Calculated properties

Crystal	System	Theory	Remark	Energy of the transition state relative to the neutral passivated site alone and an electron at the conduction edge of Si0.5Ge0.5 [eV]	Energy of the final state relative to the neutral passivated site alone and an electron at the conduction edge of Si0.5Ge0.5 [eV]
SiO2 on biaxially strained Si0.5Ge0.5(001) (in-plane lattice constant of Si)	Si dangling bond (backed by two Si and one Ge, a model of the Pb1 centre) near the interface, 1.0 Å into the Si0.5Ge0.5 from interface 1, total charge -1, reaction: Si-H → bare Si + H in a nearby bond	HISS	one path at one site in one model; the bonds that change differ from those named; the same calculation in HSE06 missed its lab check	2.59	2.21